Calculated properties

At the r2SCAN's bands fitted to HSE06's (with spin-orbit coupling) level, the gallium aluminum antimonide GaAl₄Sb₅ in Imm2 shows a band gap of the bands used, in HSE06 with spin-orbit coupling of 1.38 eV. At the r2SCAN's bands fitted to HSE06's (with spin-orbit coupling) level, BeGeAs2 in I-42d shows a band gap of the bands used, in HSE06 with spin-orbit coupling of 1.17 eV. At the r2SCAN's bands fitted to HSE06's (with spin-orbit coupling) level, the magnesium cadmium tin arsenide MgCdSn₂As₄ in I4̄ shows a band gap of the bands used, in HSE06 with spin-orbit coupling of 0.80 eV. At the r2SCAN's bands fitted to HSE06's (with spin-orbit coupling) level, the sodium gallium telluride NaGaTe₂ in I4/mcm shows a band gap of the bands used, in HSE06 with spin-orbit coupling of 0.76 eV.